Calculated properties

Ag2BeSnS4 (I-4, No. 82) was studied in r2SCAN+SOC, where its undoped Seebeck coefficient (a, 900 K) equals -549 μV/K and its undoped Seebeck coefficient (c, 900 K) equals -639 μV/K.

CoCrS3 (P21/m) was studied in r2SCAN meta-GGA, where its rms displacement at 298 K (Co, a) equals 0.063 Å, its rms displacement at 298 K (Co, b) equals 0.062 Å, its rms displacement at 298 K (Co, c) equals 0.072 Å, its rms displacement at 298 K (Cr, a) equals 0.084 Å, its rms displacement at 298 K (Cr, b) equals 0.074 Å and its rms displacement at 298 K (Cr, c) equals 0.077 Å.

Within r2SCAN+U and HSE06, Bi2FeTiO6 (P1, No. 1) (remark: signs depend on the cell's orientation) is found to have a piezoelectric stress coefficient (e31) of 2.99 C/m², a piezoelectric stress coefficient (e32) of 2.34 C/m², a piezoelectric stress coefficient (e33) of 2.81 C/m², a piezoelectric stress coefficient (e34) of -0.17 C/m², a piezoelectric stress coefficient (e35) of -0.12 C/m² and a piezoelectric stress coefficient (e36) of -0.12 C/m².

NaGaSiO4 (P6_3, No. 173) was studied in r2SCAN meta-GGA (remark: signs depend on the cell's orientation), where its electrons' part of the Pockels coefficient (r33) equals -0.17 pm/V, its electrons' part of the Pockels coefficient (r13) equals -0.01 pm/V, its electrons' part of the Pockels coefficient (r41) equals 0.00 pm/V and its electrons' part of the Pockels coefficient (r51) equals -0.01 pm/V.

Electrons in Nb9O21(PO4) (I-4) was studied in HSE06+SOC, where its Seebeck coefficient at 600 K (doping 1e+18 per cm³) equals -712 μV/K, its Seebeck coefficient at 600 K (doping 1e+19 per cm³) equals -514 μV/K, its Seebeck coefficient at 600 K (doping 1e+20 per cm³) equals -316 μV/K and its Seebeck coefficient at 600 K (doping 1e+21 per cm³) equals -122 μV/K.

Within r2SCAN+U, Zn2Ni11O13 (Immm, No. 71) is found to have a net moment of 0.00 μB/atom.

Within r2SCAN and r2SCAN+rVV10, Al2Se3 (Cc, No. 9) is found to have a highest polar longitudinal frequency of 441 cm-1.

Within r2SCAN+rVV10, CsPrZnTe3 (Cmcm, No. 63) is found to have a mean phonon frequency (Cs) of 54 cm-1, a mean phonon frequency (Pr) of 98 cm-1, a mean phonon frequency (Zn) of 119 cm-1 and a mean phonon frequency (Te) of 96 cm-1.